{"compound": "2H-AlN", "system": "vacancy-Mg pair (V_N–Mg_Al), most stable configuration of each charge state", "method": "r2SCAN", "remark": "not checked against measurements", "(+/0) charge transition level above the VBM [eV]": 0.93, "pressure coefficient of the (+1/0) charge transition level with respect to the valence band edge [meV/GPa]": -26, "pressure derivative of the (+1/0) level depth below the conduction-band minimum [meV/GPa]": 68}
{"compound": "amorphous SiO2", "system": "reaction Si-O + H2 → Si-H + H-O of one molecule with one Si-O bond, at one 1.62 Å bond picked as typical, with the attacked Si bonded to 4 O, and the leaving O to 2 Si at an angle of 139° to the bond, in the product", "method": "r2SCAN+rVV10", "remark": "a learned potential made the glass", "Bader charge on the attacked Si atom [e]": 3.11, "Bader effective charge of the departing O atom [e]": -1.50, "partial charge (Bader) on the attacking H of the molecule [e]": -0.66, "net Bader charge on the transferring H [e]": 0.68}
{"compound": "amorphous organosilicate dielectric (SiCOH) averaging 0.33 methyl groups per silicon atom (simulated as Si30C10O55H30)", "system": "reaction Si-O + H2 → Si-H + H-O of one molecule with one Si-O bond, representative scissile bond of 1.6 Å, attacked Si center 4-fold coordinated by O, departing O 2-fold by Si with a bond angle of 164°", "method": "transition-state theory on r2SCAN+rVV10", "remark": "not checked against measurements; the glass is a bond-switching model; no tunnelling or back reaction", "lg A at 900 °C (prefactor A in s⁻¹, incl. ZPVE contribution)": 10.8}
{"compound": "In3AlAs4", "space_group": "P-43m", "system": "Na on In's site, an ordered alloy", "method": "DD-RSH-CAM", "remark": "may be too deep; a charge may not be stable", "300 K emission peak width (FWHM) for capture of a CBM electron by the -1 charge state [eV]": 0.27}
{"compound": "isolated system of one neutral potassium atom and one neutral xenon atom", "system": "pair energy minus the sum of the isolated-atom energies, lowest state found", "method": "scalar-relativistic Hartree-Fock", "remark": "not checked against measurements", "interaction energy at a separation of 0.6 Å [eV]": 1045.8, "interaction energy at a separation of 0.7 Å [eV]": 636.8, "interaction energy at a separation of 0.8 Å [eV]": 416.7, "interaction energy at a separation of 0.9 Å [eV]": 286.0, "interaction energy at a separation of 1 Å [eV]": 202.2, "interaction energy at a separation of 1.1 Å [eV]": 143.6}
{"compound": "Ti8C5", "space_group": "R-3m", "method": "r2SCAN", "lattice parameter a (hexagonal setting) [Å]": 6.121, "hexagonal lattice constant c [Å]": 14.855}
{"compound": "reaction Ir(hfac)(CO)* → Ir(hfac)* + CO* on Ir(211)", "system": "hfac: hexafluoroacetylacetonate", "method": "optB88-vdW//rev-vdW-DF2", "remark": "this method puts whole depositions too far uphill", "reaction energy with each species adsorbed separately [eV]": -0.36}
{"compound": "gaseous CHFBrI⁻", "system": "doublet, in loosely held pieces, anion of: bromofluoroiodomethane", "method": "ωB97X-D3(BJ)", "zero-point energy EZP [eV]": 0.472, "lowest harmonic frequency [cm⁻¹]": 30, "highest harmonic vibrational frequency [cm⁻¹]": 3039}
{"compound": "β-Sn (212) twin boundary", "method": "r2SCAN", "remark": "this method missed its lab check; r2SCAN puts another bulk phase lower; may depend on the cell's size; the boundary is a wide layer", "GB energy [J/m2]": 0.267, "grain-boundary free volume per unit area [Å]": 0.24}
{"compound": "the bcc Mo(001) / Si-terminated C11b MoSi2(001) junction", "system": "listed from the bottom up, strained by up to 0.8%, close-packed rows parallel", "method": "r2SCAN + Landauer transport", "remark": "this method missed its lab check on sharp joins of pure metals; an idealized interface; may not be converged; sensitive to the cell, as the crystal has few channels; it has moments that may be an artifact", "area-specific resistance [fΩ m²]": 9.76, "mean electron reflectivity seen from the lower Mo [%]": 94.3, "R̄ (incident from the upper MoSi2) [%]": 44.0, "area-normalized Landauer conductance [×10¹⁵ S/m²]": 0.07086}
{"compound": "the gas-phase dissociative electron attachment e⁻ + HfCl3(NCO) → HfCl2(NCO) + Cl⁻", "method": "PBE0-D3(BJ)//ωB97X-D3(BJ)", "remark": "not checked against measurements", "thermodynamic threshold energy at 0 K [eV]": 1.71}
{"compound": "amorphous Al2O3 with 7.2 OH/nm²", "system": "reaction O-H* + ZnEt2 → O-ZnEt* + C2H6 (ZnEt2 = diethylzinc), simulation cell cross-section 1.11 nm²", "method": "r2SCAN+rVV10", "remark": "not checked against measurements; one patch of a glass that a learned potential made; the slab has a lower form", "reaction energy before product desorption, relative to the separated reactants [eV]": -2.36, "ΔE, separated reactants → separated products [eV]": -2.03, "byproduct desorption energy, E_des [eV]": 0.32}